First-principles data

| formula | system | functional | remark | result |
|---|---|---|---|---|
| silicon (Si) | N_{i}, neutral charge state with 1 unpaired electron | DFT (PBEsol) | from a small supercell, whose images affect the defect strongly | shortest N–Si interatomic distance 1.74 Å; bond-stretching force constant k between N and its nearest Si neighbor 18.5 eV/Å²; interatomic distance r(N–Si) to the 2nd through 3rd closest Si atoms 1.77 Å; radial force constant k_r between N and each of the 2nd to 3rd closest neighbouring Si atoms 13.9 eV/Å² |
| zinc-blende GeSi | N_{Ge}, ordered structure, charge state -1, off-center N | r2SCAN meta-GGA | its structure depends on the supercell's size | interatomic distance from N to each of its 3 nearest Si among the neighbours of N and of its original site 1.83 Å; N–Si bond-stretching force constant k (3 closest Si among the neighbours of N and of its original site) 9.1 eV/Å²; 4th shortest N···Si contact distance among Si atoms adjacent to N or to its initial position 3.11 Å; k_stretch(N–Si) for the 4th closest Si to N among those adjacent to it or to its initial site 1.2 eV/Å² |